Computed values

Y2Hf2O5S2 [I4/mmm] by r2SCAN → bulk modulus 142 GPa
tetragonal MgNi4Al8 [I4/mmm, No. 139] by r2SCAN → bulk modulus 131 GPa
rhombohedral In4SnSe8 [R3m, No. 160] by r2SCAN+rVV10 → bulk modulus 48 GPa
Zr4Ru3Ir [Pmmm] by r2SCAN → bulk modulus 195 GPa